| crystal | theory | remark | bond strength (BDE, 0 K) [eV] |
|---|---|---|---|
| the gas-phase dissociation HfCpH2 → HfH2 + Cp | B2GP-PLYP-D3(BJ)//ωB97X-D3(BJ) | not checked against measurements | 4.98 |
| gas-phase dissociation TeCl(OEt) → TeCl + OEt | B2GP-PLYP-D3(BJ)//ωB97X-D3(BJ) | not checked against measurements; a structure keeps a stray imaginary mode | 2.25 |